With CCSD(T) with measured sublimation enthalpies, we obtain for the reaction Rh(cod)Cp(g) + 35/2 HCHO(g) → Rh(s) + 35/2 CO(g) + 13 CH4(g) (cod: 1,5-cyclooctadiene) a ΔH_298K for the reaction of -12.63 eV.